DFT results

compound, space group, method, reflectance (450 nm) [%], reflectance (550 nm) [%], reflectance (633 nm) [%], reflectance (650 nm) [%]
Zr8C2O, C2/m, r²SCAN, 48, 50, 49, 50
HoRhGe, Pnma, r²SCAN, 43, 47, 42, 42
Nb5Pd4P4, I4/m, r²SCAN, 50, 50, 52, 53
YRh2Ga2, I4/mmm, r²SCAN, 48, 56, 55, 55
Bi4Au3O12, Im-3, r²SCAN, 20, 32, 22, 20
SrCu5Au7, Imm2, r²SCAN, 52, 60, 69, 70
Pd3Cu2B, Cmmm, r²SCAN, 53, 60, 63, 63
Hf2AlSi, Amm2, r²SCAN, 45, 47, 47, 48
La2NiPdZn4, Amm2, r²SCAN, 58, 58, 55, 54
Sc2Mg2Pd3, R-3m, r²SCAN, 42, 51, 65, 66
BaCuP, P-6m2, r²SCAN, 36, 42, 45, 44
NbRhPt4, C2/m, r²SCAN, 63, 65, 62, 63
BaAg3Au, I4mm, r²SCAN, 52, 59, 61, 62
Y4RuGa12, Im-3m, r²SCAN, 57, 55, 59, 60
LaRhPdGa2, I-4m2, r²SCAN, 48, 50, 58, 59
Ti8C3N4, C2/m, r²SCAN, 39, 48, 54, 55